compound  symmetry  functional  heat of formation [eV per atom]
Cs2RbCd2F7  I4/mmm  DFT (r2SCAN)  -2.75
ZrFeZn4  F-43m  DFT (r2SCAN)  -0.12